| Compound | Space group | Case | Functional | Remark | Result | experiment |
|---|---|---|---|---|---|---|
| SnC | P6_3mc | neutral carbon monovacancy (VC) (site 4 of 4), 48-atom supercell | PBE+D3 | doubtful | M_tot per cell 0.213 Bohr magnetons; maximum local spin moment 0.019 Bohr magnetons | - |
| Ni2InSb | Pmn2_1 | (1 0 0) slab, 3.8 Å thick | PBEsol | - | surface energy 1.11 J m-2 | - |
| MgSnIBr5 | - | two-dimensional (2D) nanosheet | HSE06 | - | computed electronic band gap 2.59 eV | - |
| TiMoN2 | P-6m2 | substitutional carbon impurity at the nitrogen site (CN), 25% C-doped, under +0.8% (0001) epitaxial strain | PBE | - | average DOS within approximately ±0.4 eV of the Fermi level 0.457 states/eV per atom | - |
| PdNiGe2 | P2_1/m | (0 1 0) slab, 7.0 Å thick | PBEsol | - | surface energy 1.52 J m-2 | - |
| SiC | P63/mmc | neutral C vacancy, 36-atom cell, Si-rich | revPBE | doubtful: it includes the strain energy of another functional's geometry | E_f 2.12 eV | - |
| chalcopyrite CdGeAs2 | - | - | r²SCAN | - | shear modulus (VRH average) 30.85 GPa; Young's modulus (Voigt–Reuss–Hill average) 79.26 GPa; C11 92.37 GPa; C12 46.04 GPa; C13 48.69 GPa; C33 81.17 GPa | shear modulus 28 GPa, Young's modulus 76 GPa, C11 94.5 GPa (chalcopyrite, single crystal, 290 K, ultrasonic wave velocity), C12 60.5 GPa (single crystal), C13 59.6 GPa (single crystal), C33 86.6 GPa (single crystal) |
| Sr2Ca2SiGe | Pmn21 | - | PW91 | doubtful: it includes the strain energy of another functional's geometry | formation energy from the elements -0.56 eV/atom | - |
| Hf3Sb | P6_3/mmc | (0001) slab, 7.7 Å thick | LDA | - | work function φ 4.29 eV | - |
| ordered Si0.25Ge0.75C | P-43m | - | PBE | - | volume per atom 11.8 Å³/atom | - |
| InGa5Te5Se | Cm | two-dimensional (2D) nanosheet, 2 monolayers | PBE+D3(BJ) | doubtful | valence band maximum below the vacuum level 5.12 eV | - |
| C40 VSi2 | P6422 | (0001) surface, 6.3 Å film | PBEsol | - | work function φ 4.20 eV | VSi2 (P6222): work function 3.2 eV (298 K) |